Calculated properties

Q: What does G0W0@ωB97X-D3(BJ)//ωB97X-D3(BJ) give for gaseous HfEt(NMe2)2 (name: bis(dimethylamido)(ethyl)hafnium) (remark: not checked against measurements)?
A: The binding energy of occupied level 13 counted down from the HOMO, degenerate levels counted once is 14.7 eV, the binding energy of occupied level 14 counted down from the HOMO, degenerate levels counted once is 15.0 eV, the binding energy of occupied level 15 counted down from the HOMO, degenerate levels counted once is 15.4 eV, the binding energy of occupied level 16 counted down from the HOMO, degenerate levels counted once is 15.4 eV, the binding energy of occupied level 17 counted down from the HOMO, degenerate levels counted once is 16.0 eV and the binding energy of occupied level 18 counted down from the HOMO, degenerate levels counted once is 19.4 eV.

Q: What does ωB97X-D3(BJ) give for the reactant complex of the gas-phase oxidative addition Ru(cod)(CO)2 + CH3CH2I → Ru(C2H5)(cod)I(CO)2 (singlet; cod: 1,5-cyclooctadiene)?
A: The S − S(separated reactants) at 298 K and 1 bar is -183.3 J/(mol K) and the net Hirshfeld charge on the first reactant moiety is -0.20 e.